DFT results

| formula | system | method | remark | A_iso(¹¹⁵In) [MHz] | ¹¹⁵In HFCC (smallest-magnitude principal component) [MHz] | second-strongest principal hyperfine coupling to the indium-115 nucleus [MHz] | largest-magnitude principal value of the ¹¹⁵In hyperfine tensor [MHz] |
|---|---|---|---|---|---|---|---|
| amorphous InGaZnO4 generated with a cooling rate of 270 K/ps | In atom (neighbours O at 2.06, 2.07, 2.09, 2.18 and 2.46 Å; nearest metal In at 3.15 Å; 2.09 Å from the defect) at an O vacancy (charge +1; the missing O was bonded to 2 In and 1 Ga; nearest metals In at 2.0 Å, In at 2.1 Å, Ga at 2.3 Å, Ga at 3.5 Å and In at 3.8 Å) | HSE06 on r2SCAN geometries | not checked against measurements; a learned potential made the glass; this method's Ga and In couplings were 30 to 70% too small in two measured radicals; the isotropic part lacks core polarization; this form is never the stable one in HSE06 | 225 | 215 | 215 | 245 |
| amorphous mixed oxide of indium, gallium and zinc in the atomic proportions 1:3:2 | In atom (neighbours O at 2.11, 2.18, 2.18, 2.22, 2.23 and 2.26 Å; nearest metal Ga at 3.06 Å; 4.13 Å from the defect) at interstitial H (charge 0; as H on metal; nearest metals Zn at 1.7 Å, Zn at 1.9 Å, Zn at 2.7 Å, In at 2.8 Å and Zn at 2.8 Å) | DFT-r2SCAN | a learned potential made the glass; this method's Ga and In couplings were 30 to 70% too small in two measured radicals; the isotropic part lacks core polarization; this form is never the stable one in HSE06 | -18.9 | -17.5 | -19.6 | -19.7 |
| amorphous In-Ga-Zn oxide (In:Ga:Zn = 1:1:2) | In atom (neighbours O at 2.08, 2.09, 2.11, 2.24 and 2.28 Å; nearest metal Zn at 3.07 Å; 4.08 Å from the defect) at interstitial H (charge 0; as H on metal; nearest metals Zn at 1.6 Å, Zn at 2.1 Å, Zn at 2.8 Å, Zn at 3.2 Å and In at 3.3 Å) | DFT-r2SCAN | a learned potential made the glass; the structure isn't a minimum in HSE06; this method's Ga and In couplings were 30 to 70% too small in two measured radicals; the isotropic part lacks core polarization; this form is never the stable one in HSE06 | -25.4 | -23.1 | -26.1 | -26.8 |